Computed values

Al1 N6 Sc1 Y4 [C2/m, No. 12] was studied in DFT (LDA) (remark: doubtful: it includes the strain energy of another functional's geometry), where its energy of mixing from Y2ScN3 and Y2AlN3 in the Immm structure equals 16.66 meV/atom.